monoclinic hafnia (space group P21/c), pair made of a fluorine-for-oxygen substitution and a zirconium-for-hafnium substitution, charge 0, spin 1/2, on the O site with 3 Hf at a mean 2.08 Å, about C1 symmetry, nucleus: Zr with 6 O at 2.13 to 2.27 Å and 1 F at 2.22 Å, part of the defect and with the most spin by HSE06 (remark: hardly checked against measurements for such a metal; the orbital term is left out, and may be large; the isotropic part lacks core polarization) → ⁹¹Zr anisotropic hyperfine coupling constant b (A∥ = a + 2b) -17.0 MHz
GaAlAs2 in the P-4m2 structure with 6.25% substitution of Al by Mg (6.8×10²⁰ cm⁻³), ordered alloy, neutral dopants in a periodic supercell, undoped r2SCAN lattice parameters, without SOC by TASK on r²SCAN geometries (remark: not checked against measurements) → penetration of the Fermi level into the valence band of the impurity-free host with as many holes in a uniform negative background 0.192 eV
amorphous indium gallium oxide with an atomic In:Ga ratio of 3:1, O atom (bonded to 2 In and 2 Ga; 3.92 Å from the defect) at an O vacancy holding two H (charge +2; as one H on metal and a hydroxyl; the missing O was bonded to 3 In and 1 Ga; nearest metals Ga at 2.0 Å, In at 2.1 Å, In at 2.2 Å, In at 2.4 Å and In at 3.6 Å) by r2SCAN (remark: not checked against measurements; a learned potential made the glass; without the cell's charged background, about 0.2 eV higher per unit of positive charge; with the core hole its sign may differ) → initial-state O 1s core-level shift (CLS) from the mean O binding energy in the defect-free film -0.25 eV, initial-state oxygen 1s core-electron binding energy minus that of the same atom without the defect 0.13 eV
beta-gallium(III) oxide (space group C2/m), palladium-for-gallium substitution, charge -1, spin 1, on the Ga site with 6 O at a mean 2.00 Å, about Cs symmetry, nucleus: Ga with 6 O at 1.89 to 2.09 Å, 3.06 Å from the atom with the most spin, mean of 2 alike by HSE06 (remark: the isotropic part lacks core polarization) → gallium-69 contact hyperfine constant -11.2 MHz, axial hyperfine coupling constant b of ⁶⁹Ga (with A∥ = a + 2b) -0.33 MHz
platinum dialuminide (space group Fm-3m), vacancy-mediated migration of gallium, on the Al sublattice, in a pair with one Al vacancy by RPBE on r²SCAN geometries (remark: the same calculation in r2SCAN missed its lab check) → activation energy of diffusion at a fixed vacancy concentration 0.83 eV
TiO2-terminated tetragonal SrTiO3(001), initially clean, with 0.8 HF nm⁻² adsorbed, 1.21 nm² surface cell by r²SCAN+rVV10 → number of severed backbonds in the slab cell 0
clean ZrN(100) with adsorbed BCl3, associative (non-dissociative) adsorption at 0.73 nm⁻² by r²SCAN+rVV10 → net Bader charge of the adsorbate -0.12 e, change in work function on adsorption (ΔΦ) 0.67 eV
TiSi (space group Pnma), dissolved Ca, rich limits set by the pure elements or spontaneous vacancies, ignoring other compounds by RPBE on r²SCAN geometries (remark: the same calculation in r2SCAN missed its lab check; this route is in doubt) → Q (V_Si mechanism, equilibrium, Ti-rich, from the most stable site) 3.31 eV, equilibrium Ea for Si-vacancy-assisted diffusion from the ground-state site, Si-rich 7.74 eV
cubic scandia (space group Ia-3), pair made of a fluorine-for-oxygen substitution and a fluorine-for-oxygen substitution, charge -2, atom: F with 3 Sc at 2.04 to 2.19 Å, 1 F at 2.38 Å and 2 O at 2.59 to 2.64 Å, part of the defect by HSE06 ΔSCF on r²SCAN geometries (remark: such values missed their lab check, which had only other elements) → F 1s core-level binding energy shift relative to substitutional F on the O site in charge state +1 -1.40 eV
IGZO (space group P2/m), pair made of a magnesium-for-zinc substitution and interstitial fluorine, ordered cation arrangement, net magnetization 1 μB (q = 0), 0 μB (q = -1) by DD-r²SCAN (remark: the same atoms are lower as another defect; such values missed their lab check) → vertical emission energy for radiative capture of an electron by the defect in charge state 0 0.64 eV, vertical optical transition energy for electron ionization at q = -1 3.75 eV, vertical transition energy for radiative hole capture, initial charge state -1 0.33 eV, vertical photoionization energy for hole emission from charge state 0 3.44 eV
an O vacancy with added 2 H near the interface of monoclinic HfO2(001) on amorphous SiO2, 6.2 Å into the amorphous SiO2 from interface 1 by HISS (remark: one site in one model; its depth differs with its charge; not checked against measurements) → total detachment energy of 2 H to free atoms at unchanged charge state +1 4.33 eV
elementary step H2O* → OH* + H* on CH2CHCH2-covered Ru(0001) with 2.9 preadsorbed CH2CHCH2 per nm², surface cell area 1.02 nm² by harmonic transition-state theory on rev-vdW-DF2 (remark: this method missed its lab check on clean surfaces' barriers) → log10 of the rate constant of the forward reaction in s⁻¹ at 200 °C 8.1, log10 of the rate constant of the forward reaction in s⁻¹ at 300 °C 8.8, log10 of the rate constant of the forward reaction in s⁻¹ at 400 °C 9.4, log10 of the reverse reaction rate per site in s⁻¹ at unit coverages and 300 °C 3.7
SnO2(110) (rutile, initially clean) following 1:2 O-to-Br exchange of 7.0 O/nm², removal of one surface atom as SnBr4(g), 1.29 nm² surface cell by r²SCAN+rVV10 (remark: not checked against measurements; a rebuilt layer, which a real surface needn't reach; an upper bound; sensitive to the slab's thickness) → ΔE_removal at the most favorable site found, with any ligands drawn from the surface 1.35 eV
a-InGaZnO (In:Ga:Zn = 3:2:1), O atom (bonded to 3 In and 1 Ga at 1.85 to 2.43 Å), quenched, defect-free, sample ID 6 by r2SCAN (remark: such values missed their lab check; a learned potential made the glass) → C_Q(¹⁷O) -2.80 MHz, electric-field-gradient (EFG) asymmetry η 0.42
reaction MoO2(acac)2* → MoO2(CH3C(O)CHC(CH2)O)(acac)* + H* on Mo(111), acac: acetylacetonate by optB88-vdW//rev-vdW-DF2 (remark: this method puts whole depositions too far uphill) → surface reaction energy ΔE, each adsorbate in its own cell -1.08 eV
the gas-phase ion-pair formation e⁻ + FeBr2(CO)2 → FeBr2(CO)⁻ + CO⁺ + e⁻ by CCSD(T)//ωB97X-D3(BJ) (remark: not checked against measurements; spin-contaminated) → thermochemical threshold at 0 K 12.01 eV
fluorosilicate glass (SiOF) with 7% F (modelled as Si36F8O68), reaction Si-O + H2S → Si-SH + H-O of one molecule with one Si-O bond, at one 1.63 Å bond picked for a low product, with the attacked Si bonded to 4 O, and the leaving O to 2 Si at an angle of 128° to the bond by transition-state theory on r²SCAN+rVV10 (remark: not checked against measurements; the glass is a bond-switching model; rough, as the saddle's unstable mode wasn't resolved; no tunnelling or back reaction) → log10 of the pre-exponential factor in s⁻¹ at 25 °C, including the zero-point contribution 11.1, log10 of the first-order rate constant in s⁻¹ at 400 °C for a molecule adjacent to the bond -9.4, log10 of the rate in s⁻¹, normalized per bond, at the equilibrium gas loading for 1 bar and 400 °C -17.7, log10 of the pre-exponential factor in s⁻¹ at 400 °C, including the zero-point contribution 11.5, log10 of the first-order rate constant in s⁻¹ at 900 °C for a molecule adjacent to the bond -0.4, log10 of the rate in s⁻¹, normalized per bond, at the equilibrium gas loading for 1 bar and 900 °C -8.2
the reaction SiH4* → SiH3* + H* on Ru/Si-terminated CsCl-type RuSi(110) precovered with 13.4 O per nm², 0.97 nm² cell by rev-vdW-DF2 (remark: this method missed its lab check on clean surfaces' barriers; the surface itself rearranges; the layer rearranges into a lower form than its reference; it may split as it lands; the layer has a lower arrangement that the search missed; counts from the reactant's rearranged layer; the top may be too high, as its layer is in a higher form than the reactant's; may include a further rebuilding of the surface; DFT didn't follow the whole path; an earlier saddle may be higher) → Ea from the adsorbed reactant 0.55 eV
bilayer of GaSe-type Ga2SSe (Se-Ga-Ga-S from the bottom) on ZrS2 sliding from AbC AbbA to AbC BccB stacking, stacking written from the bottom layer up, anion sites capitalized, lattice mismatch fully accommodated by strain by optB86b-vdW (remark: not checked against measurements; sensitive to the choice of valence shells) → interlayer binding energy (in AbC AbbA stacking) 21.06 meV/Å², E_barrier for interlayer sliding out of AbC AbbA stacking 22.27 meV per unit cell, sliding energy barrier per unit area out of AbC AbbA stacking 1.910 meV/Å², sliding energy barrier per cell from AbC BccB stacking 6.16 meV per unit cell, peak interlayer shear stress (out of AbC AbbA stacking) 392 MPa
α-quartz GeO2 (space group P3121), vacancy of O next to interstitial H, charge +1, C1 symmetry, local vibrational mode: the highest of 4, mainly a stretch of O-H by RPBE at r²SCAN's lattice (remark: rough, as the stretch pulls hard on its neighbours) → ν_harm 3157 cm⁻¹
O vacancy with one H inside, in amorphous InAlO (cation ratio In:Al = 2:1), defect charge +1, In–H bond of 1.78 Å, H to nearest O 2.61 Å by r2SCAN (remark: a learned potential made the glass; this method's wavenumbers just missed their lab check) → highest harmonic wavenumber of H 1508 cm⁻¹, net atomic charge of H from Bader analysis -0.43 e
TiTaN2 (space group I41/amd), magnesium-for-titanium substitution, atomically ordered alloy by PBEsol on r²SCAN geometries (remark: not checked against measurements) → dissolution energy of Mg with elemental bulk Mg and Ti as reference states 1.11 eV
surface step Al(CH3)2Cl(ads) → Al(CH3)Cl(ads) + CH3(ads) on Al-terminated θ-CuAl2(001) with a preadsorbed hfac coverage of 2.2 nm⁻², 1.83 nm² cell, hfac: hexafluoroacetylacetonate by harmonic transition-state theory on r²SCAN+rVV10//rev-vdW-DF2 (remark: the same calculation in rev-vdW-DF2 missed its lab check on clean surfaces' barriers; the layer rearranges into a lower form than its reference; the layer has a lower arrangement that the search missed; counts from the reactant's rearranged layer; the top may be too high, as its layer is in a higher form than the reactant's; the search may have missed a lower arrangement of the layer; may be too fast, as any rise to the separated fragments isn't counted) → log10 of the rate constant of the forward reaction in s⁻¹ at 200 °C 5.1, log10 of the rate constant of the forward reaction in s⁻¹ at 300 °C 6.4, log10 of the rate constant of the forward reaction in s⁻¹ at 400 °C 7.3
Ge(111), with one Cl on each top Ge atom, after adsorbing 9.6 Cl per nm², removal of one surface atom as GeCl2(g), 1.25 nm² cell by r²SCAN+rVV10 (remark: not checked against measurements; a rebuilt layer, which a real surface needn't reach; an upper bound) → ΔE_removal at the most favorable site found, with any ligands drawn from the surface 2.01 eV